First-principles data

interstitial H near the Ge(001)/GeO₂ interface, 0.3 Å into the amorphous GeO2 from interface 2, bonded to 1 O at charge +1, bonded to 1 Ge at charge -1 / HISS (remark: one site in one model; shallow levels aren't counted) / q for all EF within the Ge band gap: 1 e